Compound; Symmetry; Method; Result
trigonal YBiO₂S; P3m1; r2SCAN with spin–orbit coupling; "hole-band spin splitting 0.00 meV; coefficient α of the SOC-induced valence-band spin splitting 0.08 eV Å; magnitude of the conduction-band spin splitting 950 meV"
rhombohedral Sc₃IrO₆; R-3; r2SCAN with spin–orbit coupling; "hole-band spin splitting 0.00 meV; coefficient α of the SOC-induced valence-band spin splitting 0.00 eV Å; magnitude of the conduction-band spin splitting 0.00 meV; conduction-band spin-splitting coefficient α 0.00 eV Å"
tetragonal BaSr₂Ti₂O₇; I4/mmm; r2SCAN with spin–orbit coupling; "hole-band spin splitting 0.00 meV; coefficient α of the SOC-induced valence-band spin splitting 0.00 eV Å; magnitude of the conduction-band spin splitting 0.00 meV; conduction-band spin-splitting coefficient α 0.00 eV Å"
triclinic C₃₆H₃₀Ge₂O₂; P-1; r2SCAN with spin–orbit coupling; "hole-band spin splitting 0.00 meV; coefficient α of the SOC-induced valence-band spin splitting 0.00 eV Å; magnitude of the conduction-band spin splitting 0.00 meV; conduction-band spin-splitting coefficient α 0.00 eV Å"
tetragonal CsKU₂O₇; P4/mmm; r2SCAN with spin–orbit coupling; "hole-band spin splitting 0.00 meV; coefficient α of the SOC-induced valence-band spin splitting 0.00 eV Å; magnitude of the conduction-band spin splitting 0.00 meV; conduction-band spin-splitting coefficient α 0.00 eV Å"
triclinic C₂₀H₁₉N; P-1; r2SCAN with spin–orbit coupling; "hole-band spin splitting 0.00 meV; coefficient α of the SOC-induced valence-band spin splitting 0.00 eV Å; magnitude of the conduction-band spin splitting 0.00 meV; conduction-band spin-splitting coefficient α 0.00 eV Å"
tetragonal PdMo(NH₃)₄O₄; I4₁/amd; r2SCAN with spin–orbit coupling; "hole-band spin splitting 0.00 meV; coefficient α of the SOC-induced valence-band spin splitting 0.00 eV Å; magnitude of the conduction-band spin splitting 0.00 meV; conduction-band spin-splitting coefficient α 0.00 eV Å"
monoclinic C₄H₁₄Br₂N₂; P2₁/c; r2SCAN with spin–orbit coupling; "hole-band spin splitting 0.00 meV; coefficient α of the SOC-induced valence-band spin splitting 0.00 eV Å; magnitude of the conduction-band spin splitting 0.00 meV; conduction-band spin-splitting coefficient α 0.00 eV Å"